DFT results

Y2SiC2N6 (C2/m) | vdW-DF-C09 (remark: doubtful: the cell and its end members may not have kept one structure) | energy of mixing ΔE$_{mix}$ (reference states: Y$_2$C$_3$N$_6$ and Y$_2$Si$_3$N$_6$, both in space group C2/m) 255.2 meV per atom
InAl3N4 (Amm2), +3% biaxial strain in the (001) plane, other dimensions held | DFT-PBEsol | strain energy E$_s$ 24.11 meV per atom | average in-plane stress (tensile positive) 10.59 GPa
Na$_2$MnSnTe$_4$ (No. 81) | DFT (LDA) (remark: doubtful: it includes the strain energy of another functional's geometry) | enthalpy of formation -0.28 eV atom⁻¹
Nb$_3$Mo$_3$SnGe (No. 146) | DFT-PBEsol | enthalpy of formation -0.25 eV atom⁻¹
Ta6SeS (Pm-3) | DFT-HSE06 (remark: doubtful: the cell and its end members may not have kept one structure) | energy of mixing ΔE$_{mix}$ (reference states: Ta$_3$Se and Ta$_3$S, both in space group Pm$\bar{3}$n) 6.207 meV per atom
YPd4Ag (F-43m) | vdW-DF3-opt1 | density of states N(E) averaged over approximately E$_F$ ± 0.2 eV 0.782 states/eV per atom
Cu2InMnSe4 (I-42m) | DFT-PBEsol | net magnetic moment μ 0.50 μB per atom
ordered Cs$_{0.75}$Rb$_{0.25}$AsH (No. 1) | DFT-r2SCAN | enthalpy of formation -0.41 eV atom⁻¹
K2Na2Cd4Bi3As (I4mm) | DFT-r2SCAN | density 5.812 g/cm^3 | ⟨d$_{NN}$⟩ 3.079 Å | lattice parameter a 6.703 Å | c 16.22 Å | avg. distance from Bi to its 4 NNs 3.031 Å | avg. distance from As to its 4 NNs 2.833 Å
Ta$_5$Zn (No. 189) | DFT-PBEsol | lowest ω$_{opt}$(Γ) (< 0 if imaginary) -55.27 cm-1
Ru2ZnAl3 (Cmmm) | PET-OMAD-S (machine-learned potential) | lowest ω$_{opt}$(Γ) (< 0 if imaginary) 97.61 cm-1
NbRuO$_4$ (No. 65) | DFT-r2SCAN | atomic volume 11.2 Å3/atom